rhombohedral CoRh₃O₈ (space group R-3m)
functional: HSE06+D3(BJ)
DOS near EF (about ±0.4 eV): 0.180 states/eV per atom
DOS spin polarization near EF: -95.87 %
largest local spin magnetic moment μ_spin: 0.643 μ_B

tetragonal Ba₂Sr₂ZnAu (space group P-4m2)
functional: WC
DOS near EF (about ±0.4 eV): 1.168 states/eV per atom
energy relative to the composition-weighted average of Sr₄ZnAu and Ba₄ZnAu in their P4/mmm forms: -25.97 meV atom⁻¹

tetragonal ScRu₂Si₂ (space group I4/mmm)
functional: PBEsol
remark: doubtful: it relaxed to a cell whose proportions differ from the given one's by over 8%
DOS near EF (about ±0.4 eV): 0.519 states/eV per atom
highest zone-center phonon frequency of the computed cell: 460.4 cm⁻¹

tetragonal FePt₄Ni₄ (space group I4/mmm)
functional: LDA (VWN)
DOS near EF (about ±0.4 eV): 1.147 states/eV per atom
DOS spin polarization near EF: -20.48 %
largest local spin magnetic moment μ_spin: 2.904 μ_B

orthorhombic NbMo₂Al₉ (space group Fmmm)
functional: r2SCAN
DOS near EF (about ±0.4 eV): 0.388 states/eV per atom

trigonal In₃N₂P (space group P3m1), +2% [11-20] uniaxial strain
functional: r2SCAN+D4
DOS near EF (about ±0.4 eV): 0.063 states/eV per atom
elastic strain energy: 2.469 meV atom⁻¹
uniaxial stress (tension positive): 2.199 GPa

Nb2Ga3Pd3 (space group C222)
functional: OFR2
DOS near EF (about ±0.4 eV): 0.740 states/eV per atom

hexagonal Nb₂CuAg₃ (space group P-6m2)
functional: HSE06
DOS near EF (about ±0.4 eV): 0.279 states/eV per atom
Voigt–Reuss–Hill shear modulus: 68.47 GPa
Young's modulus E in the Hill approximation: 176.6 GPa
highest zone-center phonon frequency of the computed cell: 232.0 cm⁻¹
energy relative to the composition-weighted average of NbCu₂ and NbAg₂ in their P6/mmm forms: 27.60 meV atom⁻¹
Poisson's ratio (Voigt–Reuss–Hill average): 0.289

Zn2HgSnS4 (space group Pmm2)
functional: PBEsol
DOS near EF (about ±0.4 eV): 0.170 states/eV per atom
highest zone-center phonon frequency of the computed cell: 253.2 cm⁻¹

triclinic TaNb₂Ru₃Ni₃Cu₃ (space group P-1)
functional: HSE06
DOS near EF (about ±0.4 eV): 0.232 states/eV per atom
energy relative to the composition-weighted average of NbRuNiCu and TaRuNiCu in their Pmmm forms: 0.059 meV atom⁻¹

Mg3Y2Mn (space group P4/mmm)
functional: LDA
DOS near EF (about ±0.4 eV): 0.939 states/eV per atom
DOS spin polarization near EF: -10.63 %
largest local spin magnetic moment μ_spin: 4.106 μ_B

tetragonal Cd₂InBi (space group P4/mmm)
functional: HSE12s
DOS near EF (about ±0.4 eV): 0.399 states/eV per atom
highest zone-center phonon frequency of the computed cell: 104.0 cm⁻¹

rhombohedral TiRh₃ (space group R-3m)
functional: MS-PBEl
DOS near EF (about ±0.4 eV): 0.821 states/eV per atom

tetragonal La₂ScRhZn₂ (space group I4/mmm)
functional: PBEsol
DOS near EF (about ±0.4 eV): 0.874 states/eV per atom
highest zone-center phonon frequency of the computed cell: 184.4 cm⁻¹

orthorhombic BaLaPd₆Au₄ (space group Immm)
functional: WC
DOS near EF (about ±0.4 eV): 0.456 states/eV per atom

cubic NdPt₂ (space group Fd-3m)
functional: MS-B86bl
DOS near EF (about ±0.4 eV): 1.593 states/eV per atom
DOS spin polarization near EF: 66.28 %
largest local spin magnetic moment μ_spin: 3.052 μ_B

tetragonal ZrTa₃Si₄Te₄ (space group I4mm), (001) in-plane biaxial strain of +2.4%
functional: r2SCAN+D3(BJ)
DOS near EF (about ±0.4 eV): 0.359 states/eV per atom
elastic strain energy: 15.69 meV atom⁻¹
mean in-plane stress (negative in compression): 4.804 GPa

Ag2C (space group Fm-3m)
functional: HSE06
DOS near EF (about ±0.4 eV): 0.451 states/eV per atom

Sn3Bi2Se6 (space group P-31m)
functional: LDA+SOC
DOS near EF (about ±0.4 eV): 0.172 states/eV per atom

orthorhombic YbAgRuSi₂ (space group F222)
functional: optB88-vdW
DOS near EF (about ±0.4 eV): 0.549 states/eV per atom

orthorhombic CaMgAu₂Sn (space group F222)
functional: PBEsol+D3(BJ)
DOS near EF (about ±0.4 eV): 0.502 states/eV per atom

monoclinic V₃C₂N (space group C2/m)
functional: HSE03
DOS near EF (about ±0.4 eV): 0.477 states/eV per atom

orthorhombic HfV₂Pd₂ (space group Cmcm)
functional: PBEsol
DOS near EF (about ±0.4 eV): 0.937 states/eV per atom
Voigt–Reuss–Hill shear modulus: 42.27 GPa
Young's modulus E in the Hill approximation: 117.3 GPa
highest zone-center phonon frequency of the computed cell: 268.1 cm⁻¹
energy relative to the composition-weighted average of V₃Pd₂ and Hf₃Pd₂ in their I4/mmm forms: 42.85 meV atom⁻¹
Poisson's ratio (Voigt–Reuss–Hill average): 0.388

monoclinic Ti₂TaW₅ (space group C2/m)
functional: LDA
DOS near EF (about ±0.4 eV): 0.875 states/eV per atom